compound, space group, case, method, remark, result
"hydroxylated bixbyite In2O3(111), with 3.4 bridging OH per nm²", -, "C atom (in C12H33HfN4; bonded to 3 H and N; C-N 1.46 Å; one of 3 alike) of reacted Hf(NEtMe)4 (turned into C12H33HfN4 (with H from the slab, on O)), coverage 0.56 per nm²", r²SCAN on r²SCAN+rVV10 geometries, other products may be lower, "ground-state partial charge on C from Bader analysis 0.30 e; Bader charge on C in the core-hole state, including the charge of the hole -0.78 e; screening electrons gained by the adsorbate with the core hole (Bader count, which overstates charge transfer) 0.13; CLS_max − CLS_min for C 1s over like atoms (initial state) 0.10 eV"
α-cristobalite SiO2(101) with 4.9 single silanols per nm², -, "reaction Ga-O-H* + Zr(NMe2)4 → Ga-O-Zr(NMe2)3* + HNMe2 (next cycle's ligand exchange; following O-H* + GaMe3 → O-GaMe2* + CH4 and then O-GaMe2* + H2O → O-GaMe(OH)* + CH4 and then O-GaMe(OH)* + H2O → O-Ga(OH)2* + CH4; the grafted Ga is bonded to one O and one OH of the surface), 1.63 nm² cell", HSE06-D3(BJ)//r²SCAN+rVV10, other bonds change too; the starting surface has a lower form, "theoretical thin-slab band gap including surface states at the transition state 4.54 eV; theoretical E_LUMO − E_HOMO of the thin slab after the step (surface states counted, any volatile product removed) 4.64 eV; vacuum-aligned highest occupied eigenvalue of the slab in the final state without any gas-phase product -5.78 eV; vacuum-referenced LUMO level of the slab after the step and desorption of any gaseous product -1.14 eV"
o-hafnium dioxide, "Pca21, no. 29", "point defect C_O, 4-fold Hf-coordinated O site, mean distance 2.18 Å, total magnetic moment 0 μB for q = +2 and 1 μB for q = +1, metastable configuration for q = +1", DD-r²SCAN, it has rearranged away from the named sites; such values missed their lab check, "PL FWHM (0 K, electron capture, initial charge +2) 0.48 eV; 0 K emission peak width (FWHM) for capture of a VBM hole by the +1 charge state 0.51 eV"
amorphous InZnO_x (In/Zn = 1/2), -, "In atom (bonded to 5 O at 2.09 to 2.20 Å), pristine, quenched model 3", DFT (r2SCAN), "such values missed their lab check, which had only other elements; a learned potential made the glass", ¹¹⁵In quadrupole coupling C_Q (eQV_zz/h) 273 MHz; η (EFG) 0.41
surface step Al(C2H5)(CH3O)* → Al(CH3O)* + C2H5* on Al-terminated ZrAl3(110) with the D0₂₃ structure, -, -, harmonic transition-state theory on rev-vdW-DF2, this method missed its lab check on barriers, "log10 k_fwd (s⁻¹) at 200 °C 3.2; log10 k_fwd (s⁻¹) at 300 °C 4.7; log10 k_fwd (s⁻¹) at 400 °C 5.8; log10 kb (s⁻¹ per site, unit coverages) at 300 °C 11.0"
second intermediate in the aqueous cleavage of the Si-O bond of Si(CH3)F2-OSiH3 (a cluster model of a low-k organosilicate) by water (helped by H3PO4), -, "3 further explicit waters, etchant at 1 mol/L, associative path; at this point: adduct", B3LYP-D4/C-PCM, -, r(Si–O_leaving) 1.833 Å
the aqueous cleavage of the Sn-O bond of Sn(OH)F2-OSn(OH)3 (a cluster model of SnO2) by H3PO4, -, "3 further explicit waters, etchant at 1 mol/L, a path on which the metal first binds the new group", ωB97M-V/C-PCM//B3LYP-D4, "this method missed its lab check; includes the metal's uptake of water; the metal may hold too few waters; forms with a further bridge, which can be much lower, were left out", "Gibbs free energy of the reactant complex relative to the separated reactants at 25 °C -116.7 kJ/mol; first transition-state free energy referenced to the reactants at infinite separation (tin–oxygen bond formation, 25 °C) -111.3 kJ/mol; Gibbs free energy change from the separated reactants to the bond-intact intermediate bearing a new non-water ligand on the metal center at 25 °C -155.8 kJ/mol; relative Gibbs energy of the post-reaction complex (25 °C, separated reactants as zero) -146.4 kJ/mol"
zirconium, "P63/mmc, no. 194", "vacancy-mediated migration of Ir, on the Zr sublattice, in a pair with one Zr vacancy", RPBE on r²SCAN geometries, not checked against measurements, "in-plane migration barrier, (001) plane 0.86 eV; upper limit on the migration energy for diffusion in all three dimensions 0.99 eV; highest saddle-point energy for solute jumps, relative to the most stable solute–vacancy pair 0.86 eV; vacancy–solute binding energy, positive for attraction 0.19 eV"
"amorphous Si46N32C26H28 (SiCN:H, [H] = 21 at.%)", -, "reaction Si-C + H2 → Si-H + H-C of one molecule with one Si-C bond, single site chosen for a low-energy transition state: bond length 2.09 Å, Si under attack with 2 N and 2 C neighbors, departing C with 1 H and 3 Si neighbors and angles to the bond of 101°, 111° and 129°", transition-state theory on r²SCAN+rVV10, not checked against measurements; the glass is a bond-switching model; other bonds change too; this glass's gap and easiest reactions may be those of defects; no tunnelling or back reaction, "log10 of the first-order rate constant in s⁻¹ at 400 °C for a molecule adjacent to the bond 7.2; log10 of the reaction rate per bond in s⁻¹ at 400 °C, in equilibrium with the gas at 1 bar -5.9; log10 of the first-order rate constant in s⁻¹ at 900 °C for a molecule adjacent to the bond 9.4; log10 of the reaction rate per bond in s⁻¹ at 900 °C, in equilibrium with the gas at 1 bar -0.7"
zinc blende SiGe, -, "point defect Cu_Si, chemically ordered alloy, total spin moment of 0 μ_B in the -1 charge state and 1 μ_B in the -2 charge state", hybrid DFT (HSE06), the spin is unsure, E(-/2-) - E_VBM 0.70 eV; E_CBM - E(-/2-) 0.39 eV
InGaZnO4 (R3m) with Ta on 11.1% of the Zn sites (1.4×10²¹ cm⁻³), -, "crystal with Ga and Zn in separate layers, periodic array of neutral dopants, at the undoped r2SCAN lattice, site symmetry m, no spin-orbit coupling", LAK on r²SCAN geometries, "not checked against measurements; another form is close in energy, and other methods may prefer it", "rigid-band Fermi level above the CBM of the pristine host at the same electron density 1.848 eV; DOS at the Fermi level in the rigid-band approximation (undoped host, same electron density) 3.1e+21 per eV per cm³"
bilayer of one GaSe-type AlSe layer on one polar α-In2Se3-type Ga2Se3 layer, -, "1×1 over 1×1 cells, lattice matched by straining the polar layer, polar layer's dipole directed away from GaSe-type AlSe at its sixfold side", rev-vdW-DF2, not checked against measurements, theoretical VBM–CBM gap 0.95 eV
osmium, "P63/mmc, no. 194", point defect Sn_Os, RPBE on r²SCAN geometries, not checked against measurements, "dissolution energy of Sn, referenced to bulk Sn 1.97 eV"
uncoated beta-Ga2O3(010), -, "ordered monolayer of the carboxylic acid C11H5F17O2 (R-COOH → RCOO* + H*, R = 1H,1H,2H,2H-perfluorodecyl, H* on a surface anion), coverage 2.91 molecules nm⁻², 2 per surface cell", rev-vdW-DF2, this kind of calculation missed its lab check; such changes were mostly too negative, coating-induced vacuum level shift without band bending -0.04 eV
amorphous GaZnO_x (Ga/Zn = 1/1), -, "O atom (bonded to 1 Ga and 2 Zn; 2.68 Å from the defect) at interstitial H (charge -1; as H on metal; nearest metals Ga at 1.6 Å, Zn at 1.7 Å, Zn at 2.7 Å, Ga at 2.7 Å and Ga at 3.2 Å)", DFT (r2SCAN), "not checked against measurements; a learned potential made the glass; usually not the lowest form at this charge; includes a lasting rearrangement of the glass; without the cell's charged background, about 0.2 eV higher per unit of positive charge; with the core hole its sign may differ", "O 1s binding energy shift in the initial-state approximation, relative to the O mean in the pristine film -0.10 eV; defect-induced initial-state shift in the O 1s binding energy of the same atom -0.08 eV"
amorphous InZnO_x (In/Zn = 2/1), -, "In atom (bonded to 6 O; to 5 O without the defect; 2.63 Å from the defect) at interstitial H (charge +1; as a hydroxyl; nearest metals In at 2.6 Å, In at 2.6 Å, In at 2.6 Å, In at 2.7 Å and Zn at 2.8 Å)", DFT (r2SCAN), "such values missed their lab check, which had only other elements; a learned potential made the glass; includes a lasting rearrangement of the glass", ¹¹⁵In quadrupole coupling C_Q (eQV_zz/h) 112 MHz; η (EFG) 0.53